Simulation summary

[r²SCAN+U] CrO6PbPu (space group P-31c): abs(m_spin) on Cr (SOC) = 2.30 Bohr magnetons, abs(m_spin) on Pu (SOC) = 1.45 Bohr magnetons, total spin magnetization with SOC = 3.94 μB per formula unit
[DFT (r2SCAN)] FeIr2Rh2 (space group Immm): abs(m_spin) on Fe (SOC) = 3.07 Bohr magnetons, abs(m_spin) on Rh (SOC) = 0.20 Bohr magnetons
[DFT (r2SCAN)] Sc2SnZr (space group P4/mmm): abs(m_spin) on Sc (SOC) = 0.46 Bohr magnetons, abs(m_spin) on Zr (SOC) = 0.74 Bohr magnetons, total spin magnetization with SOC = 2.34 μB per formula unit
[DFT (r2SCAN)] Al2NiPt9 (space group P4/mmm): abs(m_spin) on Ni (SOC) = 1.06 Bohr magnetons, total spin magnetization with SOC = 1.85 μB per formula unit
[r²SCAN+U+rVV10] Br6Cs2FeSn (space group Immm): abs(m_spin) on Fe (SOC) = 3.60 Bohr magnetons
[r²SCAN+rVV10] Br7Pu2Rb2 (space group Cmmm): abs(m_spin) on Pu (SOC) = 5.08 Bohr magnetons, total spin magnetization with SOC = 10.73 μB per formula unit
[DFT (r2SCAN)] Eu5Sn3S12 (space group Pmc21): abs(m_spin) on Eu (SOC) = 6.54 Bohr magnetons, total spin magnetization with SOC = 32.89 μB per formula unit
[r²SCAN+U] F6Rb3W (space group P4/mnc): abs(m_spin) on W (SOC) = 1.49 Bohr magnetons, total spin magnetization with SOC = 2.96 μB per formula unit
[r²SCAN+rVV10] BiCl6KPd (space group P312): abs(m_spin) on Pd (SOC) = 1.26 Bohr magnetons
[DFT (r2SCAN)] Li2RhNpO6 (space group P21/c): abs(m_spin) on Rh (SOC) = 0.49 Bohr magnetons, abs(m_spin) on Np (SOC) = 0.96 Bohr magnetons
[r²SCAN+rVV10] CsBiCuCl6 (space group C2): abs(m_spin) on Cu (SOC) = 0.59 Bohr magnetons, total spin magnetization with SOC = 1.00 μB per formula unit
[DFT (r2SCAN)] S6TaU2 (space group P21/c): abs(m_spin) on U (SOC) = 1.96 Bohr magnetons
[r²SCAN+rVV10] K2UPuTe4 (space group P2/m): abs(m_spin) on U (SOC) = 2.57 Bohr magnetons, abs(m_spin) on Pu (SOC) = 4.90 Bohr magnetons, total spin magnetization with SOC = 7.76 μB per formula unit
[r²SCAN+U] Ba2CuO6Os (space group I4/mmm): abs(m_spin) on Cu (SOC) = 0.69 Bohr magnetons, abs(m_spin) on Os (SOC) = 0.79 Bohr magnetons, total spin magnetization with SOC = 2.72 μB per formula unit
[DFT (r2SCAN)] Cs3H7W (space group Fmm2): abs(m_spin) on W (SOC) = 0.57 Bohr magnetons
[DFT (r2SCAN)] UNiSn (space group F-43m): abs(m_spin) on U (SOC) = 1.79 Bohr magnetons